Calculated properties

Mo$_{2}$PdNiSi$_{2}$ (F$\bar{4}$3m) by PET-OMat-S (machine-learned potential) -> energy of formation 0.15 eV/atom
Ba$_{3}$WN$_{3}$ (Cmcm) by MS-B86bl (remark: doubtful: it includes the strain energy of another functional's geometry) -> energy of formation -0.61 eV/atom
Cu$_{2}$AgIn$_{4}$ (R$\bar{3}$m) by HSE06 hybrid DFT -> energy of formation -0.01 eV/atom
La$_{2}$Ni$_{4}$InSi$_{3}$ (P$\bar{4}$m2) by DFT (PBEsol) -> energy of formation -0.69 eV/atom
Ba$_{4}$Bi$_{2}$Se (I4/mmm) by vdW-DF-cx -> energy of formation -1.22 eV/atom
Li$_{4}$MnPd$_{5}$ (P4/mmm) by MS-B86bl (remark: not the ground state; doubtful: it includes the strain energy of another functional's geometry) -> energy of formation -0.39 eV/atom
In2SSe2 (P-3m1) by r²SCAN+D3(BJ) -> energy of formation -0.69 eV/atom
Ti$_{10}$Zn$_{8}$GaGe (I4/mmm) by r2SCAN meta-GGA -> energy of formation -0.28 eV/atom
Sc$_{4}$IrCoNi$_{2}$ (R$\bar{3}$m) by DFT (PBEsol) -> energy of formation -0.59 eV/atom
AgIn2LaBi2 (P-3m1) by vdW-DF-C09 -> energy of formation -0.21 eV/atom
Co$_{2}$NiGe$_{3}$ (P4/mmm) by r2SCAN meta-GGA -> energy of formation 0.08 eV/atom
Ga$_{3}$B$_{5}$N$_{5}$As$_{3}$ (P3m1) by r²SCAN+rVV10 -> energy of formation 0.14 eV/atom